rev-vdW-DF2 gives CH3C(O)CHC(CH2)O/Rh(100) (remark: this method missed its lab check) a formation energy (against CH4(g), H2O(g) and H2(g)) of 3.81 eV.
LAK with a full core hole on r2SCAN geometries gives an O atom (of a hydroxyl; neighbours Ga at 2.00 Å (which has 5 O), In at 2.13 Å (5 O), In at 2.47 Å (5 O); H at 1.000 Å; 1.0 Å from the defect) at interstitial H (charge +1; as a hydroxyl; nearest metals Zn at 2.5 Å, Ga at 2.5 Å, Zn at 2.5 Å, In at 2.7 Å and In at 2.7 Å) in amorphous oxide with a metal composition of In:Ga:Zn = 2:1:2 (1 eV broadening, energy scale calibrated to ZnO's measured peak) (remark: not checked against measurements; a learned potential made the glass; includes a lasting rearrangement of the glass) a peak cross-section of the O K-edge absorption (1st of 2 peaks) of 0.74 Mb and a peak cross-section of the O K-edge absorption (2nd of 2 peaks) of 1.28 Mb.
HSE06+D3(BJ) gives an S vacancy with added H near the interface of h-BN on monolayer MoS2 (1.5 Å into the monolayer MoS2 from interface 1) (remark: one site in one model) a net spin moment (charge state -1) of 2 μB, a length of the H atom's shortest bond, to Mo (charge state -1) of 2.038 Å, an intrinsic atomic orbital (IAO) charge of the H atom (charge state -1) of -0.20 e and a largest Hirshfeld spin of one atom, on Mo (charge state -1) of 0.65 μB.
harmonic transition-state theory on r2SCAN+rVV10//rev-vdW-DF2 gives the reaction Si2Cl6* → 2 SiCl3* on Co/Si-terminated CoSi(100) precovered with 6.8 Cl per nm² (1.17 nm² cell) (remark: the same calculation in rev-vdW-DF2 missed its lab check on clean surfaces' barriers; the energy of spin polarization is rev-vdW-DF2's; the layer rearranges into a higher form than its reference, and a lower one may exist; only an estimate, as no saddle converged; the slab's lower magnetic state isn't used; may be too fast, as any rise to the separated fragments isn't counted) a log10 of the forward rate constant in s⁻¹ (200 °C) of -29.1, a log10 of the forward rate constant in s⁻¹ (300 °C) of -22.0, a log10 of the forward rate constant in s⁻¹ (400 °C) of -17.0 and a log10 of the reaction probability per collision from the gas (300 °C, if the layer doesn't block it) of -34.9.
r2SCAN + harmonic transition-state theory gives interstitial F diffusion in Ta5N6 (space group P63/mcm) (in the fastest direction, along [001], under 1 bar of F2, as if the solution stayed dilute and no compound formed) (remark: not checked against measurements; the real crystal is probably full of vacancies, unlike this ideal one; one saddle of the network is mostly a move of host atoms, with an assumed prefactor; beyond the dilute limit, so only a formal value) a log10 of the permeability in atoms/(m s) (100 °C) of -11.9.
r2SCAN predicts that an O atom (bonded to 1 In and 3 Zn; 3.93 Å from the defect) at an O vacancy holding two H (charge +2; as one H on metal and a hydroxyl; the missing O was bonded to 1 In and 3 Zn; nearest metals Zn at 1.9 Å, Zn at 2.0 Å, In at 2.2 Å, Zn at 2.2 Å and Zn at 2.8 Å) in amorphous In-Zn-O with In:Zn = 1:2 (remark: not checked against measurements; a learned potential made the glass; without the cell's charged background, about 0.2 eV higher per unit of positive charge; with the core hole its sign may differ) has an initial-state O 1s binding-energy shift (relative to its element's mean in the defect-free film) of 0.00 eV and an initial-state O 1s binding-energy shift (relative to the same atom without the defect) of 0.11 eV.
HSE06 gives an N vacancy near the interface of Si3N4 on the polar faces of Al0.25Ga0.75N (5.9 Å into the Al0.25Ga0.75N from interface 2, the N face, (000-1), of Al0.25Ga0.75N against Si3N4, at a site bonded to 2 Al + 2 Ga) (remark: one site in one model) a net spin moment (charge state 0) of 1 μB, a shortest distance across the vacancy, Al-Ga (charge state 0) of 2.93 Å and a largest Hirshfeld spin of one atom, on Ga (charge state 0) of 0.21 μB.
r2SCAN predicts that an O atom (bonded to 2 Ga and 1 Zn; 3.50 Å from the defect) at interstitial H (charge -1; as H on metal; nearest metals Ga at 1.6 Å, Zn at 2.4 Å, Ga at 2.8 Å, Zn at 2.9 Å and Ga at 3.0 Å) in amorphous In-Ga-Zn oxide (In:Ga:Zn = 1:4:1) (remark: such values missed their lab check; a learned potential made the glass; usually not the lowest form at this charge) has a quadrupole coupling C_Q of ¹⁷O of 5.57 MHz and a field-gradient asymmetry η of 0.33.
ωB97M-V/C-PCM//B3LYP-D4 predicts that the aqueous oxidation of the Si-B bond of SiF3-BH3⁻ (a cluster model of boron-doped silicon) by peracetic acid (3 further explicit waters, etchant at 1 mol/L, multistep oxidation) (remark: this method missed its lab check) has a Gibbs energy barrier at 25 °C (largest rise from the reactants or any minimum reached first) of 125.5 kJ/mol and a log10 of the Eyring rate per bond in s⁻¹ (25 °C, 1 mol/L of etchant) of -9.2.
r2SCAN ΔSCF on r2SCAN+rVV10 geometries gives a C atom (in C2H6In; bonded to 3 H and In; one of 2 alike) of the adsorbed product of the step O-H* + InMe3 → O-InMe2* + CH4 on hydroxylated SnO2(110) surface of rutile carrying 4.7 terminal plus 4.7 bridging OH per nm² (coverage 0.78 per nm²) (remark: not checked against measurements; the product may have lower forms) a core-level C 1s binding-energy shift (relative to C bonded to 3 H and In in gaseous InMe3) of -0.58 eV, an initial-state part of the C 1s shift (relative to C bonded to 3 H and In in gaseous InMe3) of 0.42 eV and a final-state (screening) part of the C 1s shift (relative to C bonded to 3 H and In in gaseous InMe3) of -1.00 eV.
ωB97M-V/SMD//B3LYP-D4 predicts that the first transition state in the aqueous cleavage of the In-O bond of In(OH)2(H2O)-OSi(OH)3 (a cluster model of a silicate of In) by HCl (3 further explicit waters, etchant at 1 mol/L, its parts already together, a path on which the metal first binds the new group; at this point: In-Cl forms) has a In-O Wiberg bond order (bond to the leaving group) of 0.46, an intrinsic atomic orbital charge on the central In of 1.50 e, an intrinsic atomic orbital charge on the leaving O of -1.04 e and a In-Cl Wiberg bond order (forming bond) of 0.27.
PBEsol on r2SCAN geometries predicts that Mn_i in Ti2AlN (space group P63/mmc) (remark: not checked against measurements) has a solution energy (against bulk Mn) of 2.55 eV.